* gaseous PHCl2: PBE0-D3(BJ) P-H distance (centre to ligand) 1.421 Å, P-Cl distance (centre to ligand) 2.052 Å, intrinsic atomic orbital charge on the central P 0.51 e, Bader charge on the central P 1.64 e
* Cr(CO)6 adsorbate on the (101) surface of α-cristobalite SiO2 bearing 2.4 Me3SiO– and 2.4 OH groups per nm², molecular adsorbate, areal density 0.61 nm⁻²: rev-vdW-DF2//r2SCAN+rVV10 (remark: not checked against measurements; one of several forms of this termination) adsorption energy (negative if bound) -0.38 eV
* Ru (P63/mmc), Mo on Ru's site at the coherent twin boundary on (10-12): PBEsol on r2SCAN geometries (remark: not checked against measurements) segregation energy (on the tighter site in the fault plane, negative if bound) 0.024 eV, segregation energy (on the lowest site near the fault, negative if bound) -0.287 eV
* bare Mo(110), Cl atom (in Cl3Ti; bonded to Ti, and to 2 Mo of the surface; Cl-Ti 2.46 Å, Cl-surface Mo 2.56 to 2.87 Å) of the adsorbed product of the step TiCl4 → TiCl3* + Cl*, coverage 0.89 per nm²: r2SCAN ΔSCF on r2SCAN+rVV10 geometries (remark: not checked against measurements; the product may have lower forms) core-level Cl 2p3/2 binding-energy shift (relative to Cl bonded to Ti in gaseous TiCl4, after adding the adsorbate-free surface's work function) -2.12 eV, initial-state part of the Cl 2p3/2 shift (relative to Cl bonded to Ti in gaseous TiCl4, after adding the adsorbate-free surface's work function) 0.42 eV, final-state (screening) part of the Cl 2p3/2 shift (relative to Cl bonded to Ti in gaseous TiCl4, after adding the adsorbate-free surface's work function) -2.54 eV
* diamond cubic Si (Fd-3m, #227), Al-vacancy complex (Al_Si–V_Si), charge -2, spin 1/2, about C2h symmetry, nucleus: Si with 4 Si at 2.35 to 2.36 Å, 3.98 Å from the atom with the most spin, mean of 4 alike: DD-PBE0 on HSE06 geometries net spin on the atom (in its Voronoi cell) 0.016 electrons
* wurtzite Al0.67Sc0.33N with Mg on 2.08% of the cation sites and O on 2.08% of the anion sites, zero pressure, single Al31Sc16MgN47O SQS realization, uniform (no nucleation or domain walls) switching through the layered hexagonal structure: r2SCAN+rVV10 spontaneous polarization (half the charge switched along c) 108.3 μC/cm², mean travel of the anions relative to the cations 1.039 Å, effective charge of an anion over its travel -3.00 e
* Ir (Fm-3m, #225), P hopping between interstitial positions, PH3/H2 atmosphere at 1 bar per gas, treated as a dilute solid solution with no compound precipitation: RPBE + harmonic transition-state theory on rescaled r2SCAN geometries and vibrations (remark: not checked against measurements; the small cell strains the interstitial, raising its energy; the small cell strains the saddle, raising its energy) log10 of the permeability in atoms/(m s) (100 °C) -48.0, log10 of the permeability in atoms/(m s) (400 °C) -16.4, log10 of the permeability in atoms/(m s) (800 °C) -1.6
* bare Ge(100) in the p(2×2) buckled-dimer reconstruction, SiH4 adsorbed, 10 Pa gas pressure, 1.28 nm² cell: transition-state theory on HSE06-D3(BJ)//r2SCAN+rVV10 (remark: not checked against measurements) log10 of the equilibrium fractional coverage by the intact molecule, ignoring reactions (250 °C) -6.0